Calculations on a perfect crystal of hcp Ru (pulled normal to (11-21) at 0 K with the lateral lattice held and no shear, in its smallest cell, which allows no slip, tension positive) with RPBE yield a normal stress (at 0% strain) of 0.0 GPa, a normal stress (at 3% strain) of 14.1 GPa, a normal stress (at 6% strain) of 24.6 GPa, a normal stress (at 9% strain) of 32.1 GPa, a normal stress (at 12% strain) of 37.1 GPa and a normal stress (at 15% strain) of 40.2 GPa.
Calculations on the interstitial O-O pair in Mo (space group Im-3m, no. 229) (108-site supercell, 2.45 Å apart, sharing no host neighbours, each O beside 4 Mo) with r²SCAN yield a change in the relaxation volume on pairing of 1.6 Å³, a largest displacement of a host atom of 0.32 Å, a Bader charge of O of -1.23 e and a shortest O-Mo distance of 1.94 Å.